Calculated properties

α-cristobalite SiO2(101) with 4.9 single silanols per nm², band of the O-H stretch of hydrogen-bonded OH bonded to Si (the higher in wavenumber of 2 such; one mode per cell) at the reacting site after the step Ge-O-H* + HfCl4 → Ge-O-HfCl3* + HCl (earlier: GeCl4 binds at O-H and loses Cl as HCl, then H2O replaces the grafted group's Cl with OH, releasing HCl (three times)), 1.6 nm² cell by r2SCAN+rVV10 (remark: such values missed their lab check in r2SCAN+rVV10; the product may have lower forms) => harmonic wavenumber 3565 cm-1, harmonic wavenumber with D in place of H 2597 cm-1